Crystal; Case; Method; Remark; Result
V_O near the SiO₂/Si(110) interface; 5.0 Å into the amorphous SiO2 from interface 1, total charge 0, reaction: Si-Si + H2 → Si-H + H-Si; RPBE; "one path at one site in one model; not checked against measurements"; "relative energy of the initial state (zero: separated neutral site and H₂ gas molecule) 0.38 eV; E_TS relative to neutral site + H₂(g) 2.37 eV; final-state energy on the reaction path, measured from the unreacted neutral site and isolated H₂ 0.04 eV"
regular Si-O bond near the interface of HfO₂ on Si(001); 0.1 Å into the Si from interface 2, the lower (001) face of Si against HfO2, total charge 0, reaction: Si-O + H2 → Si-H + H-O; HISS; "one path at one site in one model; not checked against measurements"; "relative energy of the initial state (zero: separated neutral site and H₂ gas molecule) 0.23 eV; E_TS relative to neutral site + H₂(g) 2.73 eV"
a regular Al-O bond near the interface of Al2O3 on GaN(0001); 1.1 Å into the amorphous Al2O3 from interface 2, the N face, (000-1), of GaN against Al2O3, total charge 0, reaction: Al-O + H2 → Al-H + H-O; RPBE; "one path at one site in one model; not checked against measurements"; "relative energy of the initial state (zero: separated neutral site and H₂ gas molecule) 1.21 eV; E_TS relative to neutral site + H₂(g) 3.03 eV; final-state energy on the reaction path, measured from the unreacted neutral site and isolated H₂ 2.74 eV"
regular Hf-O bonding site near the all-amorphous interface of HfO₂ on SiO₂; 0.9 Å into the amorphous HfO2 from interface 2, total charge 0, reaction: Hf-O + H2 → Hf-H + H-O; HSE06; "one path at one site in one model; the bonds that change differ from those named; not checked against measurements"; "relative energy of the initial state (zero: separated neutral site and H₂ gas molecule) 0.54 eV; E_TS relative to neutral site + H₂(g) 1.85 eV; final-state energy on the reaction path, measured from the unreacted neutral site and isolated H₂ 1.27 eV"
regular Ge-O bond near the interface of GeO₂ on Ge(001); 1.4 Å into the amorphous GeO2 from interface 1, total charge 0, reaction: Ge-O + H2 → Ge-H + H-O; r2SCAN+rVV10; "one path at one site in one model; may include a change elsewhere in the stack; not checked against measurements"; "relative energy of the initial state (zero: separated neutral site and H₂ gas molecule) 0.01 eV; E_TS relative to neutral site + H₂(g) 1.53 eV; final-state energy on the reaction path, measured from the unreacted neutral site and isolated H₂ -0.15 eV"
O vacancy near the interface of amorphous HfO₂ on one-layer WS₂; 6.1 Å into the amorphous HfO2 from interface 1, total charge 0, reaction: the O vacancy + H2 → 2 H on its cations; r2SCAN+rVV10; "one path at one site in one model; the H2 is bound to the site; not checked against measurements"; "relative energy of the initial state (zero: separated neutral site and H₂ gas molecule) 0.11 eV; E_TS relative to neutral site + H₂(g) 0.18 eV; final-state energy on the reaction path, measured from the unreacted neutral site and isolated H₂ -1.39 eV"
ordinary Al–O bond near the interface between the Al₂O₃ film and the In₀.₅Ga₀.₅As(110) surface; 1.8 Å into the amorphous Al2O3 from interface 1, the upper (110) face of In0.5Ga0.5As against Al2O3, total charge 0, reaction: Al-O + H2 → Al-H + H-O; HSE06; "one path at one site in one model; may include a change elsewhere in the stack; not checked against measurements"; "relative energy of the initial state (zero: separated neutral site and H₂ gas molecule) 0.37 eV; E_TS relative to neutral site + H₂(g) 1.08 eV; final-state energy on the reaction path, measured from the unreacted neutral site and isolated H₂ 0.96 eV"
oxygen vacancy close to the interface between SiO₂ and the polar faces of 4H-SiC (model 3); 1.9 Å into the amorphous SiO2 from interface 1, the Si face, (0001), of 4H-SiC against SiO2, total charge 0, reaction: Si-Si + H2 → Si-H + H-Si; r2SCAN+rVV10; "one path at one site in one model; the reactants have a lower arrangement; not checked against measurements"; relative energy of the initial state (zero: separated neutral site and H₂ gas molecule) -0.05 eV
regular Si-N bond near the interface of nitrided SiO2 on Si0.75Ge0.25(110) strained to Si; 0.2 Å into the amorphous SiO2 from interface 1, total charge 0, reaction: Si-N + H2 → Si-H + H-N; RPBE; "one path at one site in one model; may include a change elsewhere in the stack; not checked against measurements"; "relative energy of the initial state (zero: separated neutral site and H₂ gas molecule) 1.47 eV; E_TS relative to neutral site + H₂(g) 2.46 eV; final-state energy on the reaction path, measured from the unreacted neutral site and isolated H₂ 0.71 eV"
a regular Al-O bond near the interface of Al2O3 on Si(001); 1.8 Å into the amorphous Al2O3 from interface 1, the upper (001) face of Si against Al2O3, total charge 0, reaction: Al-O + H2 → Al-H + H-O; RPBE; "one path at one site in one model; not checked against measurements"; "relative energy of the initial state (zero: separated neutral site and H₂ gas molecule) 0.49 eV; E_TS relative to neutral site + H₂(g) 1.96 eV; final-state energy on the reaction path, measured from the unreacted neutral site and isolated H₂ 1.46 eV"
an O vacancy near the interface of SiO2 on the polar faces of Al0.25Ga0.75N; 1.1 Å into the amorphous SiO2 from interface 2, the N face, (000-1), of Al0.25Ga0.75N against SiO2, total charge 0, reaction: Si-Si + H2 → Si-H + H-Si; HISS; "one path at one site in one model; not checked against measurements"; "relative energy of the initial state (zero: separated neutral site and H₂ gas molecule) 0.02 eV; E_TS relative to neutral site + H₂(g) 2.65 eV; final-state energy on the reaction path, measured from the unreacted neutral site and isolated H₂ 0.58 eV"